Simulation summary

We ran r2SCAN+rVV10 on Cl$_{4}$ILiPa (C2/m) and found that its E$_{form}$ is -1.98 eV/atom.
We ran r²SCAN on Al$_{6}$HfMo (P4/mmm) and found that its Im ε$_{inter}$ at ħω = 0.5 eV is 7.6, its Im ε$_{inter}$ at ħω = 0.75 eV is 23, its Im ε$_{inter}$ at ħω = 1 eV is 21, its Im ε$_{inter}$ at ħω = 1.25 eV is 19, its Im ε$_{inter}$ at ħω = 1.5 eV is 23 and its Im ε$_{inter}$ at ħω = 2 eV is 23.